First-principles data

| formula | space group | case | theory | computed band gap E_g [eV] | expt. |
|---|---|---|---|---|---|
| NbSi2 | Cmcm | +2.4% biaxial strain in the (001) plane, other dimensions held | DFT-HSE06 | 0.00 | unstrained NbSi2 (phase not stated): band gap 0 eV (metallic, no gap) |
| SiSe2 | Ibam | - | HSE06+D3 | 2.94 | SiSe2 (phase not stated): band gap 2.4 eV |
| BaSnN2 | I-42d | - | DFT-HSE06 | 2.61 | - |
| MoN | P63/mmc | ε_biax = +1.2% in the (10-10) plane | DFT-HSE06 | 0.00 | unstrained MoN (hexagonal, ordered, P63mc): band gap 0 eV (a metal, no gap) |